First-principles data

Cr2RhPt in Cmmm
functional: r2SCAN meta-GGA
remark: not the ground state; doubtful
calculated E_gap: 0.00 eV

HfSnS3Te in P3m1
functional: r2SCAN meta-GGA
calculated E_gap: 0.00 eV